DFT results

ZrWAlC [P-6m2] by PW91 → DOS within ~0.4 eV of EF 0.506 states/eV per atom
Heusler TiAlRu2 [Fm-3m] by GGA-PBE (remark: doubtful) → DOS within ~0.4 eV of EF 0.734 states/eV per atom